Task: estimate the hybrid DFT (HSE06) result for a Ge-for-Al substitution (GeAl) in 2H-aluminum nitride (defect charge of +1).
Answer: on-site force constant of Ge (softest direction) 28.4 eV/Å², on-site force constant of Ge (intermediate direction) 30.6 eV/Å² and on-site force constant of Ge (stiffest direction) 30.6 eV/Å²

Q: What does DFT (r2SCAN) give for a Ge-for-Si substitution (GeSi) in 4H-silicon carbide (P6<sub>3</sub>mc) (4H polytype, Si(h) site, q = 0)?
A: The on-site force constant of Ge (softest direction) is 24.9 eV/Å², the on-site force constant of Ge (intermediate direction) is 25.7 eV/Å² and the on-site force constant of Ge (stiffest direction) is 25.7 eV/Å².

Task: estimate the DFT (PBEsol) result for a Ge-for-Al substitution (GeAl) in sapphire (alumina) (defect charge of -1).
Answer: on-site force constant of Ge (softest direction) 9.8 eV/Å², on-site force constant of Ge (intermediate direction) 15.0 eV/Å² and on-site force constant of Ge (stiffest direction) 15.0 eV/Å²

Task: estimate the DFT (PBEsol) result for Ge on Ga's site in zinc-blende GaP (F-43m) (charge +1).
Answer: on-site force constant of Ge (in any direction) 12.5 eV/Å²